Calculated properties

| Formula | Space group | System | Method | Remark | Result |
|---|---|---|---|---|---|
| quartz (SiO2) | P3221 | Hf_Si-H_i, net spin 1 μB at charge 0 and 0 μB at charge -1, in a metastable form at charge -1 | HISS | one charge is never the lowest (negative U); one vibration describes it poorly; such barriers missed their lab check, and real ones can be far lower | classical electron trapping barrier from configuration-coordinate potential energy curves, defect charge 0 before capture 0.54 eV; Marcus barrier for conduction-band electron capture by the 0 charge state 0.34 eV; non-radiative hole-capture barrier by Marcus theory, starting from charge state -1 1.02 eV |
| GaN | - | B_Ga-V_Ga, net spin 2 μB at charge -1 and 1 μB at charge -2 | HSE06 | from an extrapolated curve; such barriers missed their lab check, and real ones can be far lower | classical electron trapping barrier from configuration-coordinate potential energy curves, defect charge -1 before capture 0.25 eV; classical barrier to hole trapping by the defect in charge state -2, from configuration-coordinate curves 1.18 eV |
| monoclinic Ga2O3 | - | N_i defect, net spin 0 μB at charge +3 and 1 μB at charge +2, in a metastable form at charge +3 | HISS | the same atoms are lower as another defect; such barriers missed their lab check, and real ones can be far lower | classical electron trapping barrier from configuration-coordinate potential energy curves, defect charge +3 before capture 0.51 eV; Marcus barrier for conduction-band electron capture by the +3 charge state 0.56 eV |
| HfZrO4 | Pc | Mn_Hf defect, net spin 3 μB at charge 0 and 4 μB at charge -1 | HSE06 | the host also self-traps holes; such barriers missed their lab check, and real ones can be far lower | classical barrier to hole trapping by the defect in charge state -1, from configuration-coordinate curves 0.08 eV; non-radiative hole-capture barrier by Marcus theory, starting from charge state -1 0.02 eV |
| diamond-cubic Ge | Fd-3m | N on Ge's site, net spin 0 μB at charge +1 and 1 μB at charge 0 | HSE06 | from an extrapolated curve; such barriers missed their lab check, and real ones can be far lower | classical electron trapping barrier from configuration-coordinate potential energy curves, defect charge +1 before capture 2.01 eV |
| monoclinic HfO2 | - | Ir_Hf defect, net spin 1 μB at charge -2 and 0 μB at charge -3 | HISS | one charge is never the lowest (negative U); such barriers missed their lab check, and real ones can be far lower | classical electron trapping barrier from configuration-coordinate potential energy curves, defect charge -2 before capture 0.04 eV; Marcus barrier for conduction-band electron capture by the -2 charge state 0.06 eV |
| zinc-blende SiGe | - | B_i defect, an ordered alloy, net spin 0 μB at charge +1 and 1 μB at charge 0, in a metastable form at charge 0 | DD-r²SCAN | one charge is never the lowest (negative U); such barriers missed their lab check, and real ones can be far lower | classical barrier to hole trapping by the defect in charge state 0, from configuration-coordinate curves 0.02 eV |
| beta-Si3N4 | - | C_Si-H_i, net spin 1 μB at charge -2 and 0 μB at charge -3, in a metastable form at charge -3 | HSE06 | it has rearranged away from the named sites; one charge is never the lowest (negative U); from an extrapolated curve; such barriers missed their lab check, and real ones can be far lower | classical barrier to hole trapping by the defect in charge state -3, from configuration-coordinate curves 1.78 eV |
| Si | - | Ta_i defect, net spin 1 μB at charge 0 and 0 μB at charge -1 | HISS | such barriers missed their lab check, and real ones can be far lower | classical electron trapping barrier from configuration-coordinate potential energy curves, defect charge 0 before capture 0.02 eV; Marcus barrier for conduction-band electron capture by the 0 charge state 0.01 eV |
| CuAu-type InGaAs2 | - | V_Ga defect, net spin 1 μB at charge -2 and 0 μB at charge -3 | r2SCAN | one charge would lose its carrier to a band; from an extrapolated curve; such barriers missed their lab check, and real ones can be far lower | classical electron trapping barrier from configuration-coordinate potential energy curves, defect charge -2 before capture 0.12 eV; Marcus barrier for conduction-band electron capture by the -2 charge state 0.12 eV; classical barrier to hole trapping by the defect in charge state -3, from configuration-coordinate curves 0.37 eV; non-radiative hole-capture barrier by Marcus theory, starting from charge state -3 0.27 eV |
| 4H-SiC | P63mc | B_i defect, net spin 1 μB at charge 0 and 0 μB at charge -1 | HSE06 | one charge is never the lowest (negative U); such barriers missed their lab check, and real ones can be far lower | classical electron trapping barrier from configuration-coordinate potential energy curves, defect charge 0 before capture 0.00 eV; Marcus barrier for conduction-band electron capture by the 0 charge state 0.00 eV; non-radiative hole-capture barrier by Marcus theory, starting from charge state -1 0.63 eV |
| c-In2O3 | - | Sc_In defect, on the In site with 6 O neighbours at a mean 2.19 Å, net spin 1 μB at charge +1 and 0 μB at charge 0 | DD-r²SCAN | such barriers missed their lab check, and real ones can be far lower | classical electron trapping barrier from configuration-coordinate potential energy curves, defect charge +1 before capture 0.41 eV |
| GaAs | - | Si_Ga-V_As, net spin 0 μB at charge +2 and 1 μB at charge +1, in a metastable form at charge +2 | HISS | one charge is never the lowest (negative U); the pair isn't bound at some charges; one vibration describes it poorly; such barriers missed their lab check, and real ones can be far lower | classical barrier to hole trapping by the defect in charge state +1, from configuration-coordinate curves 0.03 eV |
| alpha-Al2O3 | R-3c | Ir on Al's site, net spin 2 μB at charge +2 and 1 μB at charge +1 | HSE06 | from an extrapolated curve; such barriers missed their lab check, and real ones can be far lower | classical barrier to hole trapping by the defect in charge state +1, from configuration-coordinate curves 0.01 eV |
| monoclinic ZrO2 | - | Cr_Zr defect, net spin 1 μB at charge +1 and 2 μB at charge 0 | HSE06 | the host also self-traps holes; such barriers missed their lab check, and real ones can be far lower | classical barrier to hole trapping by the defect in charge state 0, from configuration-coordinate curves 0.01 eV; non-radiative hole-capture barrier by Marcus theory, starting from charge state 0 0.02 eV |
| InGaZnO4 | P2/m | vacancy of O, with its cations ordered, on the O site with 3 In + 1 Zn neighbours at a mean 2.12 Å, net spin 0 μB at charge +2 and 1 μB at charge +1, in a metastable form at charge +2 | HISS | one charge is never the lowest (negative U); such barriers missed their lab check, and real ones can be far lower | classical barrier to hole trapping by the defect in charge state +1, from configuration-coordinate curves 1.22 eV |
| ZnO | - | V_Zn defect, net spin 1 μB at charge -1 and 0 μB at charge -2 | r2SCAN | from an extrapolated curve; such barriers missed their lab check, and real ones can be far lower | classical barrier to hole trapping by the defect in charge state -2, from configuration-coordinate curves 0.12 eV |